Formula  Symmetry  Functional  First-stage gravimetric H2 release capacity [%]
K4CaAl2H12  R-3m  r2SCAN  2.30
PrY3H6  P-3m1  r2SCANh  1.46
NaGaH4  I4_1/a  r2SCAN  2.08
NaAlH4  Imma  r2SCAN  2.24